Ba₂Cl₂O₂Zn (space group Cmce)
functional: r2SCAN
mass per unit volume: 5.04 g/cc
decomposition energy ΔE_d (compound minus competing phases): 17 meV per atom
atomisation energy per atom: 4.54 eV per atom

As₇O₂₀P (space group P1)
functional: r2SCAN
mass per unit volume: 4.64 g/cc
decomposition energy ΔE_d (compound minus competing phases): 59 meV per atom
atomisation energy per atom: 4.15 eV per atom

CaMgO₂₆Si₆Y₈ (space group P3)
functional: r2SCAN
mass per unit volume: 4.48 g/cc
decomposition energy ΔE_d (compound minus competing phases): 10 meV per atom
atomisation energy per atom: 6.84 eV per atom

N₄Ta₆Zn₃ (space group R3̄m)
functional: r2SCAN
mass per unit volume: 13.21 g/cc
decomposition energy ΔE_d (compound minus competing phases): 193 meV per atom
atomisation energy per atom: 6.21 eV per atom
electronic density of states at the Fermi level N(E_F): 0.62 per eV per atom